First-principles data

Crystal & Case & Method & O-O distance in the transition state (breaking bond) [Å] & Magnitude of the transition state's imaginary frequency (rigid slab) [cm-1] & Net Bader charge on the adsorbate in the transition state [e] & Zero-point correction to the forward barrier [eV] \\
\hline
splitting of surface-bound H₂O₂ into 2 surface-bound OH fragments on the (111) face of rhodium already carrying 6.0 CH₃C per square nanometer & 1.01 nm² cell & rev-vdW-DF2 & 1.67 & 346 & -0.25 & -0.04 \\